First-principles data

orthorhombic AgGePd₃ [Pbcm] / DFT (r2SCAN) / net magnetization: 0.00 μB/atom
orthorhombic AsMg₆ [Pmmn] / DFT (r2SCAN) / enthalpy of formation: -0.23 eV per atom
KFeBr3 [Pnma] / r2SCAN+U+rVV10 / volume: 27.2 A^3/atom
monoclinic AlCs₄Cu₅F₂₄Li₂ [P2/m] / r2SCAN+U / enthalpy of formation: -2.42 eV per atom
cubic Al₂MgSe₄(310) slab [Fd-3m] / r2SCAN+rVV10 / γ_surf: 0.64 J/m²
orthorhombic GeNi [Pnma] / DFT (r2SCAN) / enthalpy of formation: -0.27 eV per atom
ZnBe5N4 [Pmmn], (121) surface / DFT (r2SCAN) / valence band maximum below the vacuum level: 4.18 eV
tetragonal Bi₂CsMgMn [P4₂/mmc] / DFT (r2SCAN) / FM stabilisation energy with both spin configurations on a common structure: 45.2 meV per magnetic atom / Δ(E_AFM − E_FM) per +1% volumetric strain: -2.07 meV per magnetic atom / relative volume excess of the ferromagnetic state over the antiparallel spin state: -0.97 % / ratio of local moment magnitudes in the ferromagnetic state to those in the antiferromagnetic state: 1.00
trigonal CInNi [P3m1] / DFT (r2SCAN) / volume: 14.7 A^3/atom
Mg2VO4 [Imma] / DFT (r2SCAN) / net magnetization: 0.00 μB/atom
monoclinic AsScSe₂V [C2/m] / r2SCAN+rVV10 / largest local moment: 1.95 Bohr magnetons / magnetization: 0.00 T / abs((N_↑ − N_↓)/(N_↑ + N_↓)) at E_F: 0.00 % / lowest energy among non-FM spin configurations, referenced to FM: -20 meV per magnetic atom
hexagonal FeInO₃ [P6₃mc] / r2SCAN+U / net magnetization: 0.00 μB/atom